Simulation summary

r2SCAN+rVV10 gives layered hexagonal (held flat) GaN with Li on 8.33% of the cation sites and Si on 16.7% of the cation sites (stress-free, one quasi-random Ga36Si8Li4N48 cell) a volume per cation site of 21.18 Å³ and a c/a ratio of 1.394.
r2SCAN+rVV10 predicts that antipolar o-Hf₀.₅Zr₀.₅O₂ (Pbca) with 6.25% Al cation substitution compensated by 1.56% vacancies on the O sublattice (clamped to the polar phase's (001) plane at +1% biaxial strain, in its own lowest orientation, one quasi-random Hf15Zr15Al2O63 cell) has a volume per cation site of 33.26 Å³ and a mean in-plane stress (positive if tensile) of 3.7 GPa.
r2SCAN+rVV10 gives ZB ZnO:Na (Na on 8.33% of cation sites, compensating V_O on 4.17% of O sites) (stress-free, one quasi-random Zn44Na4O46 cell) a volume per cation site of 23.83 Å³.
r2SCAN+rVV10 gives Ca-Si co-doped wurtzite AlN with 16.7% Ca and 16.7% Si on the cation sites ((0001) film at +1% biaxial strain, one quasi-random Al32Ca8Si8N48 cell, uniform polarization reversal through the layered hexagonal structure) a volume per cation site (at the transition state) of 20.59 Å³, a c/a ratio (at the transition state) of 1.434 and a theoretical band gap (at the transition state) of 3.0 eV.
r2SCAN+rVV10 predicts that antipolar orthorhombic HfO₂ (space group 61, Pbca) with Y occupying 6.25% of cation sites and compensating vacancies on 1.56% of O sites, dopant layers filling adjacent cation planes in turn along the polar phase's c axis (stress-free, Hf30Y2O63 cell) has a volume per cation site of 33.23 Å³.
r2SCAN+rVV10 gives polar orthorhombic (Pca21) HfO2 with Y on 6.25% of the cation sites and Mo on 3.12% of the cation sites (stress-free, one quasi-random Hf29Y2MoO64 cell) a volume per cation site of 33.39 Å³ and a mean polar displacement of the anions from their fluorite sites of 0.283 Å.
r2SCAN+rVV10 gives Zn-Zr co-doped wurtzite GaN with 8.33% Zn and 8.33% Zr on the cation sites ((0001) film at +2% biaxial strain, one quasi-random Ga40Zn4Zr4N48 cell, lowest unconstrained path found for polarization reversal in 48 formula units) a volume per cation site (at the transition state) of 24.19 Å³, a c/a ratio (at the transition state) of 1.572 and a theoretical band gap (at the transition state) of 1.7 eV.
r2SCAN+rVV10 gives Al₀.₇₅Sc₀.₂₅N with 6.25% cation-site Zr doping compensated by 2.08% cation-site vacancies in the layered-hexagonal (h-BN-type) phase, layers held planar (clamped to the wurtzite phase's (0001) plane at +1% biaxial strain, one quasi-random Al32Sc12Zr3N48 cell) a volume per cation site of 21.12 Å³, a c/a ratio of 1.347 and a mean in-plane stress (positive if tensile) of -15.5 GPa.
r2SCAN+rVV10 gives vacancy-compensated Y-doped Pca2₁ HfO₂ (Y on 12.5% of cation sites, vacancies on 3.12% of O sites) with the dopants filling adjacent cation planes normal to b in turn (stress-free, Hf28Y4O62 cell, uniform polarization reversal with oxygen crossing the cation planes, through Pbcm) a volume per cation site (at the transition state) of 33.21 Å³ and a theoretical band gap (at the transition state) of 4.0 eV.
r2SCAN+rVV10 predicts that the polar Pca2₁ phase of ZrO₂ with 6.25 cat.% Sc and 6.25 cat.% V (stress-free, one quasi-random Zr28Sc2V2O64 cell, uniform polarization reversal through the tetragonal structure) has a volume per cation site (at the transition state) of 33.88 Å³ and a theoretical band gap (at the transition state) of 2.5 eV.
r2SCAN+rVV10 gives Hf₀.₅Zr₀.₅O₂:Ti (Pca2₁, Ti on 12.5% of cation sites) ((001) film at -2% biaxial strain, one quasi-random Hf14Zr14Ti4O64 cell, uniform polarization reversal with oxygen crossing the cation planes, through Pbcm) a volume per cation site (at the transition state) of 31.78 Å³ and a theoretical band gap (at the transition state) of 3.4 eV.
r2SCAN+rVV10 gives Pbca Hf₀.₅Zr₀.₅O₂ doped with 3.12% Sr on the cation sublattice, with 1.56% charge-compensating plus 1.56% uncompensated vacancies on the O sublattice (stress-free, one quasi-random Zr16Hf15SrO62 cell) a volume per cation site of 33.57 Å³.
r2SCAN+rVV10 predicts that polar orthorhombic (Pca21) Hf0.5Zr0.5O2 with uncompensated vacancies on 3.12% of the O sites ((111) film at 0% biaxial strain, one quasi-random Hf16Zr16O62 cell, uniform polarization reversal with oxygen crossing the cation planes, through Pbcm) has a volume per cation site (at the transition state) of 32.64 Å³ and a theoretical band gap (at the transition state) of 2.1 eV.
r2SCAN+rVV10 gives antipolar orthorhombic (Pbca) Hf0.5Zr0.5O2 with N on 1.56% of the anion sites and F on 1.56% of the anion sites (stress-free, one quasi-random Hf16Zr16O62NF cell) a volume per cation site of 33.35 Å³.
r2SCAN+rVV10 gives wurtzite AlN with Ca on 8.33% of the cation sites and Ti on 8.33% of the cation sites ((0001) film at +3% biaxial strain, one quasi-random Al40Ca4Ti4N48 cell, uniform polarization reversal through the layered hexagonal structure) a volume per cation site (at the transition state) of 20.13 Å³, a c/a ratio (at the transition state) of 1.323 and a theoretical band gap (at the transition state) of 1.3 eV.
r2SCAN+rVV10 gives w-ZnO:Cd with Cd at 25% of cation sites ((0001) film at +1% biaxial strain, one quasi-random Zn36Cd12O48 cell, lowest unconstrained path found for polarization reversal in 48 formula units) a volume per cation site (at the transition state) of 25.77 Å³, a c/a ratio (at the transition state) of 1.579 and a theoretical band gap (at the transition state) of 0.8 eV.